Calculated properties

formula, space group, system, method, remark, result
alpha-quartz O2Si, P3_221, "O vacancy adjacent to a Hf substitutional on Si (V(O)–Hf(Si)), charge +2, atom: Hf with 6 O at 1.88 to 2.59 Å, part of the defect", DFT-r2SCAN, -, ground-state partial charge on hafnium from Bader analysis 2.58 e
m-O2Zr, -, "La substitutional on Zr adjacent to an Al substitutional on Zr (La(Zr)–Al(Zr)), charge -1, spin 1/2, about C1 symmetry, nucleus: Zr with 7 O at 2.08 to 2.22 Å, 3.1 Å from the atom with the most spin", PBEsol on HSE06 geometries, this charge is never the stable one, C_Q(⁹¹Zr) -21.7 MHz; atomic spin population (Voronoi partitioning) -0.004 electrons
Ga vacancy point defect near the junction of GaN(0001) and Al0.5Ga0.5N lattice-coherent with it in the plane, -, "3.5 Å into the Al0.5Ga0.5N from interface 2, the N-face (000-1) of GaN against Al0.5Ga0.5N, site bonded to 4 N", DFT-HSE06, one site in one model; the defect moves or rebonds away from this site, "total spin magnetisation in charge state +4 1 μB; shortest N···N separation across the vacancy, charge state +4 1.26 Å; Hirshfeld spin population of the most spin-polarized atom, N, charge state +4 0.74 μB"
"clean, distorted cubic TaN(100) surface", -, "N atom (bonded to H and 2 C, and to Ta of the surface) of intact adsorbed HNMe2, areal coverage of 0.65 per square nanometer", r2SCAN ΔSCF on r2SCAN+rVV10 geometries, "not checked against measurements; the thin slab distorts; the surface is metastable, as it has a lower form; the slab is probably too thin, so it may be 0.4 eV off", "core-level N 1s binding-energy shift (relative to N bonded to H and 2 C in gaseous HNMe2, after adding the adsorbate-free surface's work function) -0.39 eV; initial-state part of the N 1s shift (relative to N bonded to H and 2 C in gaseous HNMe2, after adding the adsorbate-free surface's work function) 2.29 eV; final-state (screening) part of the N 1s shift (relative to N bonded to H and 2 C in gaseous HNMe2, after adding the adsorbate-free surface's work function) -2.68 eV"
CHF3 adsorbate on a clean GaAs(110) substrate, -, "molecular adsorption, coverage 0.74 nm⁻²", ωB97M-V//r2SCAN+rVV10, the same calculation in r2SCAN+rVV10 missed its lab check, adsorption energy E_ads (negative = exothermic) -0.32 eV
perovskite-type BaZrO3 in which yttrium replaces 1 of the zirconium atoms and fluorine replaces 1 of the oxygen atoms in 8 formula units, -, "most stable configuration found, cell and ions fully relaxed, Cm symmetry", r2SCAN+rVV10, not checked against measurements, oxygen character of the valence-band-edge states 0.99; Zr character of the CBM 0.89; Ba character of the CBM 0.06
"a-InGaZnO4 (low density, 4.75 g/cc)", -, "Zn atom (bonded to 4 O; 3.49 Å from the defect) at an O vacancy holding one H (charge -1; as H on metal; the missing O was bonded to 3 In; nearest metals In at 1.7 Å, In at 1.7 Å, In at 2.2 Å, Zn at 3.1 Å and Zn at 3.3 Å)", DFT-r2SCAN, "such values missed their lab check; a learned potential made the glass; it may ionize in a larger cell; metals trap two of the electrons, and in HSE06 such forms are almost never as stable as charge +1", C_Q(⁶⁷Zn) -41.0 MHz; η_Q 0.56
the gas-phase dissociative ionization e⁻ + NbCl5(OMe2) → NbCl5⁺ + Me2O + 2 e⁻, -, -, r2SCAN-D4//ωB97X-D3(BJ), not checked against measurements, thermochemical threshold at 0 K 10.72 eV
hexagonal B2Zr, P6/mmm, "Cd diffusion via vacancies, substitutional on the Zr site, paired with V_Zr", RPBE on r2SCAN geometries, the same calculation in r2SCAN missed its lab check; may not be converged with the cell's size, activation energy for diffusion with a frozen-in vacancy concentration 4.94 eV
zincblende InP, F-43m, "H interstitial defect adjacent to a B substitutional on In (H(i)–B(In)), charge 0, spin 1/2, about C3v symmetry, nucleus: H with 1 B at 1.27 Å, part of the defect, 1.94 Å from the atom with the most spin", DD-PBE0 on HSE06 geometries, this charge is never the stable one, isotropic component of the ¹H hyperfine tensor 65.4 MHz; ¹H dipolar hyperfine coupling T (A∥ = a_iso + 2T) 22.5 MHz; atomic spin population (Voronoi partitioning) 0.124 electrons
O vacancy near the interface of an amorphous SiO2 layer on a MoS2 monolayer, -, "2.5 Å into the amorphous SiO2 from interface 1, total charge 0, reaction: Si-Si + HCl → Si-Cl + H-Si", HISS + transition-state theory with a kT/h prefactor, one path at one site in one model; not checked against measurements, "base-10 logarithm of the zero-point-corrected forward rate in s⁻¹ at 125 °C 0.8; base-10 logarithm of the zero-point-corrected forward rate in s⁻¹ at 400 °C 6.0; log10 k_r (s⁻¹, ZPE-corrected, T = 125 °C) -26.7; log10 k_r (s⁻¹, ZPE-corrected, T = 400 °C) -10.3"
sulfur at a Σ7 (0001) twist boundary in hexagonal close-packed ruthenium, -, "replacing Ru, 0.75 solute atoms per nm²", PBEsol + Landauer transport, the same calculation in r2SCAN missed its lab check on pure metals' clean boundaries; may not be converged, solute-induced increase in specific grain boundary resistance 0.006 fΩ m²; ASR (area-specific resistance) 0.631 fΩ m²; R̄ 51.4 %; area-normalized Landauer conductance 0.8147 ×10¹⁵ S/m²
gas-phase dissociative ionization e⁻ + CoCp(CO)(thf) → CoCp(thf) + CO⁺ + 2 e⁻, -, thf: tetrahydrofuran, B2GP-PLYP-D3(BJ)//ωB97X-D3(BJ), not checked against measurements; the double hybrid and the other functionals disagree; a ground state's spin is unsure; spin-contaminated, thermochemical threshold at 0 K 14.76 eV
ferroelectric orthorhombic HfO2, -, "N substitutional on O (N(O)), charge +3, at a 3-fold site of O, C1 symmetry, local vibrational mode: the 2nd highest of 2, an asymmetric O-N-Hf stretch", HSE06 at r2SCAN's lattice, "its lab check passed, but had no case like this; may lie within the host's longitudinal optical band", harmonic wavenumber 908 cm-1
reaction [B(C2H3O2)(OH)2] + H2O ⇌ [B(C2H3O2)(OH)3]⁻ + H⁺ in aqueous solution, -, "ligand, in any protonation state: acetate", PBE0-D3(BJ)/SMD//B3LYP-D4 with 12 explicit outer waters, the same calculation in ωB97M-V/SMD missed its lab check; the method's mean absolute error on like measurements is 2.2 log units, "dissociation constant (pKa, 25 °C) 0.4"
a-InGaZnO (In:Ga:Zn = 3:2:1), -, "In atom (bonded to 5 O at 2.06 to 2.16 Å), defect-free, melt-quenched sample 6", HSE06 on r2SCAN geometries, "such values missed their lab check, which had only other elements; a learned potential made the glass", C_Q(¹¹⁵In) 173 MHz
CH3CH2I* → CH3CHI* + H* on Ir(111) at an hfac precoverage of 1.9 nm⁻², -, "1.61 nm² cell, hfac: hexafluoroacetylacetonate", harmonic transition-state theory on optB88-vdW//rev-vdW-DF2, the same calculation in rev-vdW-DF2 missed its lab check on clean surfaces' barriers; any barrier to entering the layer is left out, "log10 γ (reaction probability per gas-phase collision with the surface, no blocking by the layer, 300 °C) -0.2"
Si-Si bond scission of the silicon model cluster SiH3-SiH3 by F⁻ in water, -, "no further explicit waters, etchant at 1 mol/L, associative path", ωB97M-V/C-PCM//B3LYP-D4, "this method missed its lab check; with so few waters the separated reactants lie too high, so the etchant seems too reactive", "Gibbs free energy of the reactant complex relative to the separated reactants at 25 °C 12.4 kJ/mol; ΔG_TS1 relative to the sum of the isolated reactants (Si–F bond making, T = 25 °C) 19.3 kJ/mol; Gibbs free energy change for forming the intermediate adduct from the separated reactants at 25 °C -29.0 kJ/mol; Gibbs free energy of the product complex relative to the separated reactants at 25 °C 6.9 kJ/mol"
inward diffusion of C at the Al-terminated γ-TiAl(110) surface, -, "indices of the four-atom cell, 1.5 C atoms/nm², from its most stable site on the surface to that up to 2.15 Å deep", r2SCAN+rVV10 + harmonic transition-state theory on rescaled rev-vdW-DF2 geometries and vibrations, not checked against measurements; the slab may have a lower magnetic state, log₁₀[k(200 °C)/s⁻¹] -2.7; log₁₀[k(300 °C)/s⁻¹] 0.1; log₁₀[k(400 °C)/s⁻¹] 2.0
"aqueous cleavage of the Si-O bond of Si-OH at a corner of the cube Si8O12, whose other corners bear H (a cluster model of SiO2) by H3PO4", -, "3 extra explicit H2O, [etchant] = 1 M, associative alternative to the lowest pathway found", PBE0-D3(BJ)/SMD//B3LYP-D4, this method missed its lab check, ΔG‡ at 25 °C (maximum rise in G from the reactants or any prior minimum) 76.1 kJ/mol
the reactant complex of the gas-phase ligand exchange MoO2Cl2 + Ga(CH3)3 → MoO2(CH3)Cl + Ga(CH3)2Cl, -, singlet, ωB97X-D3(BJ), -, Mo–Cl separation for the bond that undergoes scission in the reaction 2.23 Å; Mayer bond order of the Mo–Cl bond broken in the reaction 1.05; Ga–C separation for the bond that undergoes scission in the reaction 1.99 Å; Mayer bond order of the Ga–C bond broken in the reaction 0.98; Mo-C bond distance (bond that forms during the reaction) 3.47 Å; Mayer bond order for the molybdenum–carbon bond established in the course of the reaction 0.06
amorphous ternary oxide containing gallium and zinc in a mole ratio of 2 to 1, -, "O atom (bonded to 2 Ga and 1 Zn; 2.87 Å from the defect) at interstitial H (charge -1; as a hydroxyl; nearest metals Zn at 2.3 Å, Ga at 2.4 Å, Ga at 2.5 Å, Ga at 2.7 Å and Ga at 2.8 Å)", HSE06 on r2SCAN geometries, such values missed their lab check; a learned potential made the glass; metals trap two of the electrons; includes a lasting rearrangement of the glass, C_Q(¹⁷O) 5.21 MHz
CH3CH* → CH2CH* + H* on the Al-terminated Ni2Al3(10-11) surface, -, -, RPBE//rev-vdW-DF2, not checked against measurements, ΔE_r (each adsorbed species calculated separately) 0.44 eV
F absorbed interstitially just beneath the RhAl(110) surface with Al/Rh termination, -, "weakest-bound of 8 F_ads per cell (10.6 nm⁻²) taken to its lowest-energy site with depth between 2.15 and 4.3 Å, the rest remaining F_ads", BEEF-vdW on rescaled rev-vdW-DF2 geometries, "the same calculation in rev-vdW-DF2 missed its lab check on pure metals; the layer reconstructs the surface, and other reconstructions may be lower; metastable, as a structure with a displaced host atom lies over 1 eV lower; reference state: metastable, as a structure with another adatom moved lies lower", energy difference ΔE with respect to F at the surface adsorption site 4.01 eV